DFT results

## O vacancy in amorphous In–Sn–Zn–O with a cation ratio In:Sn:Zn of 4:1:1, mean over 4 sites with 3 In + 1 Zn around the O site
hybrid DFT (HSE06) results
remark: a learned potential made the glass; not checked against measurements
lowest single-hop barrier (charge +2, the vacancy moves): 0.77 eV

## H interstitial in amorphous Sn-Zn-O (Sn:Zn = 1:1), mean over sites
HSE06 (relaxed in HSE06) results
remark: a learned potential made the glass; not checked against measurements; in r2SCAN it would probably ionise first at some sites
lowest single-hop barrier (charge -1, H moves among the metals): 0.96 eV

## O at an interstitial site in amorphous InGaZnO4 formed by cooling at 3 K/ps, mean over sites
HSE06 (relaxed in HSE06) results
remark: a learned potential made the glass; not checked against measurements; it may sooner change its charge at some sites; a lower hop is often missed
lowest single-hop barrier (charge -2, the spare oxide ion moves on): 0.76 eV

## O interstitial in amorphous Ga-Zn-O (Ga:Zn = 1:1), mean over 4 sites with 1 Ga + 3 Zn around the defect's anion
hybrid DFT (HSE06) results
remark: a learned potential made the glass; not checked against measurements; a lower hop is often missed
lowest single-hop barrier (charge -2, the spare oxide ion moves on): 0.70 eV

## interstitial F in amorphous In-Ga-Zn oxide (In:Ga:Zn = 1:3:2), mean over 3 sites with 1 In + 1 Ga around the defect's anion
hybrid DFT (HSE06) results
remark: a learned potential made the glass; not checked against measurements; a lower hop is often missed; one hop doesn't show how mobile it is
lowest single-hop barrier (charge -1, F moves to another place): 1.05 eV

## substitutional fluorine impurity (F_O) in amorphous In-Ga-Zn-O of composition In:Ga:Zn = 2:1:3, mean over sites
HSE06 (relaxed in HSE06) results
remark: a learned potential made the glass; not checked against measurements; a lower hop is often missed; one hop doesn't show how mobile it is
lowest single-hop barrier (charge +1, F moves to another place): 1.75 eV

## interstitial O in amorphous Ga2O3, mean over sites
HSE06 (relaxed in HSE06) results
remark: a learned potential made the glass; not checked against measurements; a lower hop is often missed
lowest single-hop barrier (charge -2, the spare oxide ion moves on): 0.99 eV

## substitutional H on an O site in amorphous indium aluminum oxide (In/Al = 2/1), mean over sites
hybrid DFT (HSE06) results
remark: a learned potential made the glass; not checked against measurements
lowest single-hop barrier (charge +1, from H on metal to a hydroxyl): 1.10 eV

## F-doped amorphous In-Ga-O (one F_O, In:Ga = 1:1), mean over sites
DD-PBE0 results
remark: a learned potential made the glass; not checked against measurements; a lower hop is often missed; one hop doesn't show how mobile it is
lowest single-hop barrier (charge +1, F moves to another place): 1.26 eV

## interstitial Cl in amorphous Ga-Zn oxide (Ga:Zn = 1:2), mean over sites
HISS results
remark: a learned potential made the glass; not checked against measurements; a lower hop is often missed; one hop doesn't show how mobile it is
lowest single-hop barrier (charge -1, Cl moves to another place): 0.90 eV

## H interstitial in amorphous In-Y-O (In:Y = 5:1), mean over sites
DD-PBE0 results
remark: a learned potential made the glass; not checked against measurements; in r2SCAN it would probably ionise first at some sites
lowest single-hop barrier (charge -1, H moves among the metals): 0.81 eV

## substitutional fluorine impurity (F_O) in amorphous In-Ga-Zn-O of composition In:Ga:Zn = 2:1:1, mean over sites
HSE06 (relaxed in HSE06) results
remark: a learned potential made the glass; not checked against measurements; a lower hop is often missed; one hop doesn't show how mobile it is
lowest single-hop barrier (charge +1, F moves to another place): 1.86 eV

## substitutional H on an O site in amorphous indium silicon oxide (In/Si = 5/1), mean over 3 sites with 3 In around the site
hybrid DFT (HSE06) results
remark: a learned potential made the glass; not checked against measurements; in r2SCAN it would probably ionise first at some sites
lowest single-hop barrier (charge +1, from H on metal to a hydroxyl): 1.28 eV

## F on O's site in amorphous Ga-Zn oxide (Ga:Zn = 1:5), mean over 4 sites with 1 Ga + 2 Zn around the defect's anion
hybrid DFT (HSE06) results
remark: a learned potential made the glass; not checked against measurements; a lower hop is often missed; one hop doesn't show how mobile it is
lowest single-hop barrier (charge +1, F moves to another place): 1.29 eV

## an O vacancy holding two H in amorphous In-Ga oxide (In:Ga = 1:2), mean over sites
DD-PBE0 results
remark: a learned potential made the glass; not checked against measurements; only 4 of 8 sites gave a value; a larger cell would probably lower r2SCAN's barrier at some sites
lowest single-hop barrier (charge 0, from two H on metals to one H on metal and a hydroxyl): 1.06 eV
lowest single-hop barrier (charge 0, from two H on metals to H2): 1.71 eV

## F-doped amorphous In-Ga-O (one F_O, In:Ga = 2:1), mean over sites
hybrid DFT (HSE06) results
remark: a learned potential made the glass; not checked against measurements; a lower hop is often missed; one hop doesn't show how mobile it is; the sites that gave a value needn't be typical
lowest single-hop barrier (charge +1, F moves to another place): 1.41 eV

## F interstitial in amorphous In2O3, mean over sites
hybrid DFT (HSE06) results
remark: a learned potential made the glass; not checked against measurements; a lower hop is often missed; one hop doesn't show how mobile it is
lowest single-hop barrier (charge -1, F moves to another place): 0.97 eV

## O interstitial in amorphous In-Ga-Zn-O (In:Ga:Zn = 1:3:6), mean over 3 sites with 1 In + 2 Ga around the defect's anion
hybrid DFT (HSE06) results
remark: a learned potential made the glass; not checked against measurements; it may sooner change its charge at some sites; a lower hop is often missed
lowest single-hop barrier (charge -2, the spare oxide ion moves on): 1.26 eV

## an O vacancy in amorphous In-Nb oxide (In:Nb = 5:1), mean over sites
hybrid DFT (HSE06) results
remark: a learned potential made the glass; not checked against measurements; only 5 of 12 sites gave a value; in r2SCAN it would probably ionise first at most sites; a larger cell would probably lower r2SCAN's barrier at most sites
lowest single-hop barrier (charge 0, the vacancy moves): 1.56 eV

## Cl interstitial in amorphous In-Ga-Zn-O (In:Ga:Zn = 2:1:2), mean over sites
DD-PBE0 results
remark: a learned potential made the glass; not checked against measurements; a lower hop is often missed; one hop doesn't show how mobile it is
lowest single-hop barrier (charge -1, Cl moves to another place): 1.34 eV

## interstitial O in amorphous In-Ga-Zn oxide (In:Ga:Zn = 1:1:2), mean over 3 sites with 1 In + 1 Ga + 1 Zn around the defect's anion
hybrid DFT (HSE06) results
remark: a learned potential made the glass; not checked against measurements; it may sooner change its charge at some sites; a lower hop is often missed
lowest single-hop barrier (charge -2, the spare oxide ion moves on): 0.85 eV

## H interstitial in amorphous In-Sn-O (In:Sn = 5:1), mean over sites
DD-PBE0 results
remark: a learned potential made the glass; not checked against measurements; in r2SCAN it would probably ionise first at most sites; a larger cell would probably lower r2SCAN's barrier at some sites
lowest single-hop barrier (charge -1, H moves among the metals): 0.83 eV

## an interstitial N2 molecule in amorphous In-Ga-Zn oxide (In:Ga:Zn = 4:2:3), mean over sites beside voids
HSE06 (relaxed in HSE06) results
remark: a learned potential made the glass; not checked against measurements; a lower hop is often missed; one hop doesn't show how mobile it is
lowest single-hop barrier (charge 0, N2 moves to another place): 1.92 eV

## H interstitial in amorphous In-Hf-Zn-O (In:Hf:Zn = 3:1:2), mean over sites
DFT (r2SCAN) results
remark: a learned potential made the glass; not checked against measurements
lowest single-hop barrier (charge +1, the proton moves to another O): 0.65 eV